Simulation summary

* Cr2FeGaN [P4/mmm]: DFT (r2SCAN) (remark: doubtful) lowest zone-center optical phonon frequency (negative if imaginary) 146.9 cm⁻¹
* CuScTe2 [P-4m2]: rev-vdW-DF2 lowest zone-center optical phonon frequency (negative if imaginary) 74.46 cm⁻¹
* ScCu2O4 [I41/a]: DFT-PBEsol lowest zone-center optical phonon frequency (negative if imaginary) 169.3 cm⁻¹
* LiAgSO$_4$ [I$\bar{4}$]: vdW-DF lowest zone-center optical phonon frequency (negative if imaginary) 78.37 cm⁻¹